Computed values

* NiAgSb₆ in C2/m, No. 12, 121Sb Mössbauer parameters: r2SCAN+rVV10 average isomer shift relative to InSb -1.87 mm/s
* Y₅Rh₂Ga in I4/mcm, No. 140: DFT-r2SCAN number of interstitial electrons per formula unit 0.06
* Rb₃Li₂UBr₉ in P3̄m1, No. 164: r2SCAN+U shifted to the HSE06 gap n_o(589 nm) 1.77, refractive index n_c at 589 nm 1.78
* Mn₂ScInO₆ in R3, No. 146: r2SCAN+U Pugh's ductility index (B/G) 2.32, v_l 7.10 km/s, shear-wave speed c_s 3.71 km/s, average acoustic velocity 4.15 km/s, Debye temperature 553 K, minimum lattice contribution to the thermal conductivity 1.6 W/(m K)
* C15H16N2O4 in P-1: r2SCAN+rVV10 calculated VBM–CBM gap 2.78 eV
* TaRu₃ in I4/mmm, No. 139: DFT-r2SCAN stiffness matrix element C11 419 GPa, stiffness matrix element C12 242 GPa, stiffness matrix element C13 234 GPa, stiffness matrix element C33 399 GPa, stiffness matrix element C44 184 GPa, stiffness matrix element C66 194 GPa
* Pt₈AuB₅ in C2/m, No. 12: DFT-r2SCAN N(E_F) including spin-orbit coupling 0.19 per eV per atom
* CsNa2SbS4 in I-42m: r2SCAN+rVV10 average Bader volume per Cs atom 36.7 Å^3, average Bader volume per Na atom 11.1 Å^3, average Bader volume per Sb atom 18.8 Å^3, average Bader volume per S atom 39.0 Å^3